HSE06 gives trigonal BaRhAsO6 (space group P312) a lowest Γ-point phonon frequency excluding acoustic modes (imaginary reported as negative) of 88.77 cm-1.
PBEsol predicts that tetragonal ordered Ga0.5Al0.5N (space group P-4m2) (at 10 GPa) has a lowest Γ-point phonon frequency excluding acoustic modes (imaginary reported as negative) of 162.0 cm-1, a lattice thermal conductivity (κxx + κyy + κzz)/3 at 300 K of 130.8 W/m·K, a lattice thermal conductivity perpendicular to the c axis at 300 K of 151.5 W/m·K, a lattice thermal conductivity κL along c at 300 K of 89.50 W/m·K and a direction-averaged lattice contribution to the thermal conductivity at 300 K with every element isotopically pure of 141.5 W/m·K.
PBEsol predicts that La3Bi6SbAs2 (space group C2/m) (+1% biaxial strain in the (010) plane, other dimensions held) has a lowest Γ-point phonon frequency excluding acoustic modes (imaginary reported as negative) of 24.67 cm-1.
PBEsol predicts that rhombohedral Hf2GaC (space group R-3m) has a lowest Γ-point phonon frequency excluding acoustic modes (imaginary reported as negative) of 117.8 cm-1, a basal-plane resistivity due to electron-phonon scattering at 300 K of 12.02 uOhm cm, a ρph(300 K) along c of 41.71 uOhm cm, an electron-phonon coupling constant λ of 0.275 and an electron MFP at 300 K of 11.06 nm.
HSE06 predicts that cubic V6IrGe (space group Pm-3) has a lowest Γ-point phonon frequency excluding acoustic modes (imaginary reported as negative) of 149.0 cm-1.
PBEsol predicts that monoclinic ordered GeS0.5Te0.5 (space group Cm) ((100) plane strained biaxially by +0.5%) has a lowest Γ-point phonon frequency excluding acoustic modes (imaginary reported as negative) of 53.70 cm-1.
PBEsol predicts that orthorhombic ordered Hf0.75Ti0.25C (space group Pmmm) has a lowest Γ-point phonon frequency excluding acoustic modes (imaginary reported as negative) of 144.4 cm-1, an electron-phonon coupling constant λ of 0.203 and an electron MFP at 300 K of 19.05 nm.
PBEsol gives TaAu5 (space group P4/mmm) a lowest Γ-point phonon frequency excluding acoustic modes (imaginary reported as negative) of 42.91 cm-1 and an electron MFP at 300 K of 10.92 nm.
PBEsol gives tetragonal CaAg2Se4 (space group I4_1/a) a lowest Γ-point phonon frequency excluding acoustic modes (imaginary reported as negative) of 44.22 cm-1.
rVV10 predicts that monoclinic Ga2Se2S (space group Cm) ((100) plane strained biaxially by -4.5%) has a lowest Γ-point phonon frequency excluding acoustic modes (imaginary reported as negative) of 20.07 cm-1.
HSE06 gives orthorhombic ordered Cs0.25K0.75Cl (space group Cmmm) ((010) plane strained biaxially by +1.5%) a lowest Γ-point phonon frequency excluding acoustic modes (imaginary reported as negative) of 46.68 cm-1.
PBEsol gives trigonal Ge2PtS2Te (space group P3m1) a lowest Γ-point phonon frequency excluding acoustic modes (imaginary reported as negative) of 53.50 cm-1.
rVV10 gives InBr2Cl (space group P1) a lowest Γ-point phonon frequency excluding acoustic modes (imaginary reported as negative) of 54.64 cm-1.
LDA gives trigonal ordered In0.5Ga0.5As0.75Sb0.25 (space group P3m1) a lowest Γ-point phonon frequency excluding acoustic modes (imaginary reported as negative) of 29.08 cm-1.
r2SCAN predicts that V2AgPd5 (space group I4/mmm) (remark: not the ground state) has a lowest Γ-point phonon frequency excluding acoustic modes (imaginary reported as negative) of 64.62 cm-1.
MACE-MPA-0 (machine-learned potential) predicts that Nb4W (space group I4/m) (+1.5% biaxial strain in the (001) plane) has a lowest Γ-point phonon frequency excluding acoustic modes (imaginary reported as negative) of 128.3 cm-1.
rVV10 predicts that Sn3TeSe8 (space group R-3m) (+0.75% shear strain between [11-20] and [0001]) has a lowest Γ-point phonon frequency excluding acoustic modes (imaginary reported as negative) of 45.92 cm-1.
HSEsol gives tetragonal PdNiSn4 (space group P4/mmm) (at 2 GPa) a lowest Γ-point phonon frequency excluding acoustic modes (imaginary reported as negative) of 80.72 cm-1.
EAM (force field) gives orthorhombic Au5Ag (space group Cmmm) (+0.5% strain applied along the [010] axis) a lowest Γ-point phonon frequency excluding acoustic modes (imaginary reported as negative) of 70.36 cm-1.
HSE06 predicts that tetragonal Zn2SnS4 (space group I-4) (same cell size and shape as Zn2SnSe4) has a lowest Γ-point phonon frequency excluding acoustic modes (imaginary reported as negative) of 92.95 cm-1.
HSE06 predicts that tetragonal CuAgCoBr4 (space group I-4) has a lowest Γ-point phonon frequency excluding acoustic modes (imaginary reported as negative) of 36.48 cm-1.
PBEsol predicts that tetragonal NbRh (space group P4/mmm) has a lowest Γ-point phonon frequency excluding acoustic modes (imaginary reported as negative) of 157.5 cm-1.
HSE06 gives rhombohedral ZnAl (space group R-3m) a lowest Γ-point phonon frequency excluding acoustic modes (imaginary reported as negative) of 72.17 cm-1.
r2SCAN+D3(BJ) predicts that HfSeH2 (space group R-3m) (-2% biaxial strain in the (0001) plane) has a lowest Γ-point phonon frequency excluding acoustic modes (imaginary reported as negative) of 48.02 cm-1.